DFT results

Within r2SCAN meta-GGA, Ti3C2N [P4/nmm] is found to have a density of 5.07 g/cm³, an energy above competing phases of 23 meV/atom, a cohesive energy of 7.00 eV/atom and a states at Fermi level of 0.24 per eV per atom.
cesium magnesium indium arsenide (Cs4MgIn2As4) [Pccm] was studied in r2SCAN meta-GGA, where its density equals 4.35 g/cm³, its energy above competing phases equals 21 meV/atom and its cohesive energy equals 2.54 eV/atom.
intermetallic Ca3IrIn5 [P-62m] was studied in r2SCAN meta-GGA, where its density equals 6.53 g/cm³, its energy above competing phases equals 51 meV/atom, its cohesive energy equals 3.35 eV/atom and its states at Fermi level equals 0.63 per eV per atom.
calcium magnesium beryllium fluoride (Ca7Mg16BeF48) [Pm] was studied in r²SCAN0, where its density equals 2.87 g/cm³ and its energy above competing phases equals 67 meV/atom.
chalcopyrite SnBeAs2 [I-42d] was studied in r2SCAN meta-GGA, where its density equals 5.18 g/cm³, its energy above competing phases equals -73 meV/atom and its cohesive energy equals 3.45 eV/atom.
Within r2SCAN meta-GGA, Ga2Be3Si6O18 [P6/mcc] is found to have a density of 2.98 g/cm³, an energy above competing phases of 4 meV/atom and a cohesive energy of 6.17 eV/atom.
iron nickel phosphide (FeNiP) [P4/nmm] was studied in r2SCAN meta-GGA, where its density equals 7.08 g/cm³, its energy above competing phases equals 31 meV/atom, its cohesive energy equals 4.64 eV/atom and its states at Fermi level equals 0.29 per eV per atom.
scheelite-type thallium pertechnetate was studied in r²SCAN+rVV10, where its density equals 5.90 g/cm³, its energy above competing phases equals -107 meV/atom and its cohesive energy equals 4.87 eV/atom.
intermetallic K2Co3Ga13 [Pmma] was studied in r²SCAN+rVV10, where its density equals 5.99 g/cm³, its energy above competing phases equals 44 meV/atom, its cohesive energy equals 3.30 eV/atom and its states at Fermi level equals 0.31 per eV per atom.
LiCu15InB15S32 [P-4] was studied in B3LYP, where its density equals 3.85 g/cm³ and its energy above competing phases equals 78 meV/atom.
Within r²SCAN+rVV10, HgCu2GeTe2S2 [Fmm2] is found to have a density of 6.29 g/cm³, an energy above competing phases of 80 meV/atom, a cohesive energy of 3.22 eV/atom and a states at Fermi level of 0.02 per eV per atom.
strontium rhodium oxide (Sr5Rh16O32) [Cm] was studied in r2SCAN meta-GGA, where its density equals 5.80 g/cm³, its energy above competing phases equals 76 meV/atom, its cohesive energy equals 4.85 eV/atom and its states at Fermi level equals 0.23 per eV per atom.
Within r2SCAN meta-GGA, RbIn4As3Te2 [P-4m2] is found to have a density of 5.27 g/cm³, an energy above competing phases of 20 meV/atom and a cohesive energy of 2.92 eV/atom.
La6OHAs5F [P2/m] (spin polarisation off) was studied in r²SCAN+D4, where its density equals 5.87 g/cm³ and its states at Fermi level equals 0.234 per eV per atom.
Within r2SCAN meta-GGA, ordered Cd0.5Zn0.5Se0.5S0.5 [R3m] is found to have a density of 5.00 g/cm³, an energy above competing phases of 86 meV/atom and a cohesive energy of 2.79 eV/atom.
intermetallic CoNi3Pt2 [C2/m] was studied in r2SCAN meta-GGA, where its density equals 13.79 g/cm³, its energy above competing phases equals 105 meV/atom, its cohesive energy equals 5.02 eV/atom and its states at Fermi level equals 0.87 per eV per atom.